Formula; Space group; System; Functional; Remark; Result
Y₄IrSi₃; No. 25; -; r2SCAN meta-GGA; -; "shear modulus 50 GPa; Young's modulus 128 GPa"
rock-salt MgO; -; hydrogen in an interstitial position; derived from the study of a defect (r2SCAN, against HSE06's band edges), and from the study of self-trapping (r2SCAN, with the carrier's self-interaction removed); -; cost of replacing a hole by a proton -0.28 eV
Sc5S6; C2/m; -; r2SCAN meta-GGA; -; volume 19 Å³/atom
Y₂Zn₁₅Al₂; No. 166; -; r2SCAN meta-GGA; -; bulk modulus 95 GPa
Ca₂OsAl₃; No. 194; temperature: 1500; PET-MAD, by classical dynamics; -; mean linear thermal expansion from 300 K to 1500 K in dynamics under a universal potential 16.4 10⁻⁶/K
Nd₂Ir; No. 62; -; r2SCAN meta-GGA; -; "density 9.96 g/cm³; energy above competing phases -3 meV/atom; states at Fermi level 0.72 per eV per atom"
Y2W2O7; Cm; -; HSE06 hybrid DFT; -; calculated least direct gap 0.92 eV
Zr2VAl3; R-3m; -; DFT (PBEsol); -; net magnetic moment 0.0 μB/atom
LiScS₂; No. 166; -; HSE06 hybrid DFT; -; net magnetic moment 0.0 μB/atom
W11Al4; P42/mnm; -; r2SCAN meta-GGA; -; volume 15 Å³/atom
SrMg₈Zn₄; No. 139; -; r2SCAN meta-GGA; -; net magnetic moment 0.0 μB/atom
M-TbTaO₄; -; -; r2SCAN meta-GGA; -; formation energy -3.6 eV/atom
Tl3TaSe4; I-43m; -; r2SCAN, without spin-orbit coupling, over all directions; -; mean electron effective mass 1.00 m_e
Tl5Nb2S4Br9; Immm; -; r2SCAN+rVV10; -; volume 29 Å³/atom
Zr₅Ti₇O₂₄; No. 7; zirconium-site tungsten; the study of a defect in HSE06 (with r2SCAN's lattice and size correction); -; "defect's donor level by HSE06, below the conduction-band bottom 0.91 eV; defect's acceptor level by HSE06, above the valence-band top 4.11 eV; defect's deepest level by HSE06, from the nearer band edge 1.32 eV"
Rb2W(O2)4; P21/c; -; r2SCAN+rVV10; -; net magnetic moment 0.0 μB/atom
Y₃TlN; No. 221; -; r2SCAN meta-GGA; -; "shear modulus 68 GPa; Young's modulus 164 GPa"
Zr₄Al₂S; No. 12; -; r2SCAN meta-GGA; -; formation energy -0.8 eV/atom
Sc₂Mg₂Zr; No. 139; -; r2SCAN meta-GGA; -; "density 3.28 g/cm³; energy above competing phases 63 meV/atom; cohesive energy 3.42 eV/atom; states at Fermi level 0.74 per eV per atom"
(101)-oriented CaPbSnO₃ surface; No. 62; -; r2SCAN meta-GGA; perhaps lowered by a distortion; surface energy 0.5 J/m2
Cs2Ag2ZrTe4; C222; gap: HSE06, wavelength: 589, thickness: 500; an independent-particle absorption spectrum (r2SCAN, shifted to HSE06's gap); -; "calculated height of the onset of absorption above the band gap 0.63 eV; refractive index at 589 nm 2.86; birefringence at 589 nm 0.052"
Ca₂OsSi₂; No. 12; -; r2SCAN meta-GGA; -; "shear modulus 49 GPa; Young's modulus 119 GPa"
SrMg9Ag3; C2/m; (111) surface; r2SCAN meta-GGA; -; surface energy 0.8 J/m2
HoPtBi; F-43m; -; r2SCAN meta-GGA; -; volume 25 Å³/atom